Compound	System	Theory	Remark	Hf 4f CLS vs. the same atom with the defect absent [eV]
(100)-oriented orthorhombic Hf0.5Zr0.5O2 on amorphous SiO2	Hf atom (bonded to 6 O at 1.98 to 2.41 Å and 2 F at 2.09 to 2.35 Å; bonded to the added F; 1.4 Å into the orthorhombic Hf0.5Zr0.5O2 from the interface) at an O vacancy with added 2 F (charge +2; 0.3 Å into the orthorhombic Hf0.5Zr0.5O2 from the interface) in a stack	r2SCAN ΔSCF on HSE06 geometries	atoms' shifts narrowly missed their lab check; one small model of the interface; the alloy is an ordered stand-in; the defect has rebonded away from its first site; the frozen core made Hf's shifts 21% too large in test molecules	1.42